DFT results

O8W3Zr (space group P1, no. 1) was studied in DFT (PBEsol) (remark: doubtful: the cell and its end members may not have kept one structure), where its energy of mixing from ZrO2 and WO2 in the P21/c structure equals 65.80 meV/atom.